{"compound": "HfSSe", "space_group": "C2/m", "system": "at 6 GPa", "method": "PET-MAD-S 1.6+D3(BJ) (machine-learned potential)", "volume [Å³/atom]": 21.0}